Simulation summary

zinc blende SiGe in F-43m, no. 216, carbon atom occupying a silicon lattice site neighboring a silicon monovacancy, chemically ordered alloy, total spin moment of 1 μ_B in the +1 charge state and 0 μ_B in the 0 charge state by HSE06 (remark: the same atoms are lower as another defect; the spin is unsure; may be a broken-symmetry spin state; such barriers missed their lab check, and real ones can be far lower) => Marcus electron-capture barrier, q = +1 1.58 eV, classical hole capture barrier at charge 0 from the configuration coordinate diagram 0.00 eV, Marcus-theory energy barrier to hole capture, initial charge 0 0.00 eV
m-Hf0.5Zr0.5O2 (space group P21/c) with substitutional Gd at 12.5% and Ti at 6.25% of cation sites plus charge-compensating vacancies at 3.12% of O sites, σ = 0, single SQS configuration, Hf13Zr13Gd4Ti2O62 by PBEsol => average low-frequency dielectric constant at constant strain 20.7, lowest principal static dielectric constant at constant strain 16.5, intermediate principal low-frequency dielectric constant at constant strain, ionic plus electronic 21.1, largest principal static dielectric constant at fixed strain 24.4
amorphous In-Zn-O with In:Zn = 1:1, O atom (bonded to 1 In and 3 Zn; 3.23 Å from the defect) at an O vacancy holding one H (charge -1; as H on metal; the missing O was bonded to 3 In and 1 Zn; nearest metals In at 1.7 Å, In at 2.3 Å, In at 2.5 Å, In at 2.5 Å and Zn at 3.5 Å) by r2SCAN (remark: such values missed their lab check; a learned potential made the glass; it may ionize in a larger cell; metals trap two of the electrons, and in HSE06 such forms are almost never as stable as charge +1) => nuclear quadrupole coupling constant C_Q of ¹⁷O 3.16 MHz, asymmetry parameter η of the electric field gradient tensor 0.50
amorphous In-Ga-O with In:Ga = 1:5, metal with a share of the trapped electrons at an O vacancy holding one H (charge -1; with two electrons trapped on metals) by HSE06 ΔSCF on r²SCAN geometries (remark: not checked against measurements; a learned potential made the glass; some sites include a lasting rearrangement of the glass; most sites are probably less stable than at charge +1) => 1σ scatter in ΔEB(Ga 2p) over 7 sites where the atom is Ga 0.17 eV
gaseous MoOCl(NMe2)⁻, doublet, anion of: chloro(dimethylamido)oxomolybdenum by ωB97X-D3(BJ) => net Hirshfeld spin population at the Cl site 0.05, integrated spin density on the dimethylamido moiety (Hirshfeld partitioning) 0.06
Si-substitutional Sn in freestanding ML MoSi2N4 by HSE06 (remark: such sites, shapes and spins missed their lab check) => net spin polarization N_↑ − N_↓ in the -2 charge state 0.0 Bohr magnetons, separation between the Sn atom and its closest neighbour, N, for q = -2 2.16 Å, net Bader charge of Sn in the -2 charge state 1.23 e
isolated Ru⁰–Ir⁰ atom pair, lowest-energy electronic solution found, vs. two non-interacting atoms by scalar-relativistic PBE0 (remark: not checked against measurements) => interaction energy at a separation of 0.9 Å 401.3 eV, interaction energy at a separation of 1 Å 239.4 eV
*MoOF → *MoF + *O on Mo(110) predosed with nitrogen to 7.1 atoms nm⁻², periodic surface cell of 1.12 square nanometres by harmonic transition-state theory on r²SCAN+rVV10//rev-vdW-DF2 (remark: the same calculation in rev-vdW-DF2 missed its lab check on clean surfaces' barriers; the layer rearranges into a higher form than its reference, and a lower one may exist; the barrier may be too high, as the path starts above the reactants' lowest state; the saddle has no imaginary mode on a rigid slab) => log10 of the forward rate coefficient in s⁻¹ at 200 °C 8.3, log10 of the forward rate coefficient in s⁻¹ at 300 °C 9.0, log10 of the forward rate coefficient in s⁻¹ at 400 °C 9.5, log10(k_rev/s⁻¹) at 300 °C, per site at unit coverages 4.3
hexagonal MgAuGa in P-62m, no. 189, r2SCAN-optimized geometry by r²SCAN + SOC => Sharvin conductance per unit area through the (0001) plane 0.503 ×10¹⁵ S/m², Sharvin conductance per unit area through the (10-10) plane 0.440 ×10¹⁵ S/m², Sharvin conductance per unit area through the (11-20) plane 0.439 ×10¹⁵ S/m², Sharvin conductance per unit area through the (10-11) plane 0.526 ×10¹⁵ S/m²
reaction WF3Cl3(g) + e⁻ → WF3Cl2⁺(g) + Cl⁻(g) + e⁻ by CCSD(T)//ωB97X-D3(BJ) (remark: not checked against measurements; some of this molecule's thresholds have a large triples correction) => thermochemical reaction threshold ΔE(0 K) 7.85 eV
gas-phase protolysis Ir(acac)(CO)2 + HCOOH → Ir(HCOO)(CO)2 + Hacac, Hacac: acetylacetone (enol), acac: acetylacetonate by r²SCAN-D4//ωB97X-D3(BJ) (remark: the same calculation in ωB97M-V missed its lab check on transition metals' reaction enthalpies) => H(products) − H(reactants) at 298 K 50.3 kJ mol⁻¹
SiMe3Cl adsorbed on amorphous SiO2 with 2.1 OSiMe3 and 2.1 OH per nm², intact molecule, surface coverage 0.69 nm^-2 by r²SCAN+rVV10 (remark: one small patch, and a learned potential made the glass) => minimum H-bond length, surface O-H···Cl (H···acceptor distance) 2.40 Å, largest Si-Cl bond length change, adsorbed minus free molecule 0.031 Å